Task: estimate the r2SCAN, from the Fermi surface result for IrBaCs2 (Cmcm).
Answer: mean plasma frequency in r2SCAN 1.76 eV

Q: What does r2SCAN, from the Fermi surface give for SbTe4 (R-3m)?
A: The mean plasma frequency in r2SCAN is 6.20 eV.